Computed values

| Crystal | Space group | Functional | Result |
|---|---|---|---|
| Cs₄Re₆(CN)₄S₉ | P-1 | r2SCAN+rVV10 shifted to the HSE06 gap | refractive index at 589 nm (at 23° from b) 2.51; refractive index at 589 nm (nearly perpendicular to the bc plane) 2.52; refractive index at 589 nm (at 34° from c) 3.00 |
| MnV₄O₁₂ | P1 | r2SCAN+U shifted to the HSE06 gap | refractive index at 589 nm (at 40° from b) 2.55; refractive index at 589 nm (at 53° from c) 2.73; refractive index at 589 nm (at 33° from a) 2.83 |
| NaDyCu2F8 | I422 | r2SCAN shifted to the HSE06 gap | refractive index at 589 nm (across c) 1.48; refractive index at 589 nm (along c) 1.51 |
| Tl2PbUBr8 | P-1 | r2SCAN+U shifted to the HSE06 gap | refractive index at 589 nm (at 29° from a) 1.94; refractive index at 589 nm (at 22° from c) 2.04; refractive index at 589 nm (at 51° from b) 2.08 |
| C₁₃H₁₇N₇O | P-1 | r2SCAN+rVV10 shifted to the HSE06 gap | refractive index at 589 nm (at 23° from a) 1.52; refractive index at 589 nm (at 44° from b) 1.91; refractive index at 589 nm (at 23° from c) 2.01 |
| RbTlHgBr₄ | P2₁/m | r2SCAN+rVV10 shifted to the HSE06 gap | refractive index at 589 nm (along b) 1.99; refractive index at 589 nm (at 31° from a) 2.08; refractive index at 589 nm (at 12° from c) 2.14 |
| cesium telluride | Pnma | r2SCAN+rVV10 shifted to the HSE06 gap | refractive index at 589 nm (along a) 2.19; refractive index at 589 nm (along b) 2.25; refractive index at 589 nm (along c) 2.28 |
| Rb2Pb3Br8 | C2/m | r2SCAN+rVV10 shifted to the HSE06 gap | refractive index at 589 nm (along a) 1.97; refractive index at 589 nm (perpendicular to the ab plane) 1.99; refractive index at 589 nm (along b) 2.00 |
| LaGa₂AlS₆ | C2/c | r2SCAN shifted to the HSE06 gap | refractive index at 589 nm (along b) 2.41; refractive index at 589 nm (at 12° from a) 2.43; refractive index at 589 nm (at 13° from c) 2.51 |
| C12H12N2O5SZn | P-1 | r2SCAN+rVV10 shifted to the HSE06 gap | refractive index at 589 nm (nearly perpendicular to the bc plane) 1.57; refractive index at 589 nm (at 37° from b) 1.95; refractive index at 589 nm (at 12° from c) 2.12 |
| Ba₂Y₂Mn₄O₁₁ | Cmmm | r2SCAN+U shifted to the HSE06 gap | refractive index at 589 nm (along a) 2.49; refractive index at 589 nm (along b) 2.29; refractive index at 589 nm (along c) 2.27 |
| yttrium oxycyanamide | P-3m1 | r2SCAN shifted to the HSE06 gap | refractive index at 589 nm (across c) 1.86; refractive index at 589 nm (along c) 2.20 |
| PbInPuBr₆ | P-31c | r2SCAN+rVV10 shifted to the HSE06 gap | refractive index at 589 nm (across c) 2.05; refractive index at 589 nm (along c) 2.00 |
| TlTiO(PO4) | Pnna | r2SCAN shifted to the HSE06 gap | refractive index at 589 nm (along a) 2.07; refractive index at 589 nm (along b) 2.15; refractive index at 589 nm (along c) 2.11 |
| T2-phase sodium niobate | - | r2SCAN shifted to the HSE06 gap | refractive index at 589 nm (across c) 2.33; refractive index at 589 nm (along c) 2.32 |
| LuCmSe₃ | Cmcm | r2SCAN+rVV10 shifted to the HSE06 gap | refractive index at 589 nm (along a) 3.54; refractive index at 589 nm (along b) 3.17; refractive index at 589 nm (along c) 3.12 |
| Zn₂CrF₆ | P2₁/c | r2SCAN+U shifted to the HSE06 gap | refractive index at 589 nm (along b) 1.52; refractive index at 589 nm (at 13° from c) 1.54; refractive index at 589 nm (at 42° from a) 1.56 |
| Sr₃Si₂P₄ | C2/c | r2SCAN+rVV10 shifted to the HSE06 gap | refractive index at 589 nm (nearly perpendicular to the bc plane) 3.22; refractive index at 589 nm (at 5° from c) 3.22; refractive index at 589 nm (along b) 3.57 |
| Sr₃ZrSi₂O₉ | P2₁/c | r2SCAN shifted to the HSE06 gap | refractive index at 589 nm (along b) 1.74; refractive index at 589 nm (at 31° from c) 1.75; refractive index at 589 nm (at 30° from a) 1.76 |
| ordered ScSI₀.₅Cl₀.₅ | Pmm2 | r2SCAN+rVV10 shifted to the HSE06 gap | refractive index at 589 nm (along a) 2.59; refractive index at 589 nm (along b) 2.55; refractive index at 589 nm (along c) 2.37 |
| MgGa₂Te₄ | I422 | r2SCAN+rVV10 shifted to the HSE06 gap | refractive index at 589 nm (across c) 3.84; refractive index at 589 nm (along c) 5.10 |
| lithium hydrogen tartrate | P2₁ | r2SCAN+rVV10 shifted to the HSE06 gap | refractive index at 589 nm (along b) 1.51; refractive index at 589 nm (at 49° from c) 1.56; refractive index at 589 nm (at 31° from a) 1.64 |
| Mg4As2O | I4/mmm | r2SCAN shifted to the HSE06 gap | refractive index at 589 nm (across c) 3.11; refractive index at 589 nm (along c) 3.12 |
| Tl₂VCl₅ | P4/mmm | r2SCAN+U+rVV10 shifted to the HSE06 gap | refractive index at 589 nm (across c) 2.02; refractive index at 589 nm (along c) 1.97 |